| crystal | symmetry | functional | result |
|---|---|---|---|
| PdPt2Ga2 | R-3m, No. 166 | r2SCAN | states at Fermi level with spin-orbit coupling 0.21 per eV per atom |
| SiTe (silicon monotelluride) | P-3m1, No. 164 | r²SCAN+rVV10 | states at Fermi level with spin-orbit coupling 0.06 per eV per atom |
| Pd3Pt2In2 | C2/m, No. 12 | r2SCAN | states at Fermi level with spin-orbit coupling 0.39 per eV per atom |
| Sr2Pt7Al12 | P-6, No. 174 | r2SCAN | states at Fermi level with spin-orbit coupling 0.34 per eV per atom |
| Ir2PdAl8 | Immm, No. 71 | r2SCAN | states at Fermi level with spin-orbit coupling 0.24 per eV per atom |
| Ni2SnSb | P-6m2 | r2SCAN | states at Fermi level with spin-orbit coupling 0.49 per eV per atom |
| Ti2Ir2In | P4/mbm | r2SCAN | states at Fermi level with spin-orbit coupling 0.68 per eV per atom |
| TaNiPdPt | I-4m2, No. 119 | r2SCAN | states at Fermi level with spin-orbit coupling 0.38 per eV per atom |
| BiCu2O3 | C2/m | r²SCAN+U | states at Fermi level with spin-orbit coupling 0.04 per eV per atom |
| HgGa4Sb4Te | R3m, No. 160 | r²SCAN+rVV10 | states at Fermi level with spin-orbit coupling 0.002 per eV per atom |
| MgPdPt2B | P4/mmm, No. 123 | r2SCAN | states at Fermi level with spin-orbit coupling 0.46 per eV per atom |
| Ca2CuAu4Si3 | P-4m2, No. 115 | r2SCAN | states at Fermi level with spin-orbit coupling 0.30 per eV per atom |
| hexagonal Yb2Fe17 | - | r2SCAN | states at Fermi level with spin-orbit coupling 1.03 per eV per atom |
| HfNb | Imma | r2SCAN | states at Fermi level with spin-orbit coupling 1.35 per eV per atom; cohesive energy with spin-orbit coupling 6.14 eV/atom |
| CaAu2Zn2 | I4/mmm, No. 139 | r2SCAN | states at Fermi level with spin-orbit coupling 0.33 per eV per atom |
| TiV2PtN | P4/mmm, No. 123 | r2SCAN | states at Fermi level with spin-orbit coupling 0.40 per eV per atom; cohesive energy with spin-orbit coupling 5.88 eV/atom |
| Hf2Ru3Sn | P4/mmm, No. 123 | r2SCAN | states at Fermi level with spin-orbit coupling 0.21 per eV per atom |
| Bi3Sb | Pmm2, No. 25 | r²SCAN+rVV10 | states at Fermi level with spin-orbit coupling 0.07 per eV per atom |
| RbCu2SnF8 | P-1, No. 2 | r²SCAN+U | states at Fermi level with spin-orbit coupling 0.28 per eV per atom |
| Y2Ni2Pt | Immm | r2SCAN | states at Fermi level with spin-orbit coupling 0.82 per eV per atom; cohesive energy with spin-orbit coupling 5.17 eV/atom |
| YTe (yttrium monotelluride) | P63/mmc, No. 194 | r²SCAN+rVV10 | states at Fermi level with spin-orbit coupling 0.25 per eV per atom |
| HgPu(SO4)2 | C2/m, No. 12 | r²SCAN+rVV10 | states at Fermi level with spin-orbit coupling 0.14 per eV per atom |
| YMg2Pt | Cmcm, No. 63 | r2SCAN | states at Fermi level with spin-orbit coupling 0.51 per eV per atom; cohesive energy with spin-orbit coupling 3.90 eV/atom |
| Ca2Pt5Be4 | Fmmm | r2SCAN | states at Fermi level with spin-orbit coupling 0.25 per eV per atom; cohesive energy with spin-orbit coupling 4.95 eV/atom |
| Sc8SiTe4Se3 | R-3m | r2SCAN | states at Fermi level with spin-orbit coupling 0.51 per eV per atom |
| La2RuIr3Ga4 | P-4m2, No. 115 | r2SCAN | states at Fermi level with spin-orbit coupling 0.55 per eV per atom |
| Cu6InSn | Pmm2, No. 25 | r2SCAN | states at Fermi level with spin-orbit coupling 0.27 per eV per atom |
| La2MnAuC | P4/mmm | r2SCAN | states at Fermi level with spin-orbit coupling 0.58 per eV per atom |
| HfCoPdAl | F-43m, No. 216 | r2SCAN | states at Fermi level with spin-orbit coupling 0.34 per eV per atom |
| Y2FeIr2 | Immm, No. 71 | r2SCAN | states at Fermi level with spin-orbit coupling 0.58 per eV per atom; cohesive energy with spin-orbit coupling 5.81 eV/atom |
| Heusler LaAu2In | Fm-3m, No. 225 | r2SCAN | states at Fermi level with spin-orbit coupling 0.46 per eV per atom |
| BaPtSb2 | P2/m | r²SCAN+rVV10 | states at Fermi level with spin-orbit coupling 0.13 per eV per atom |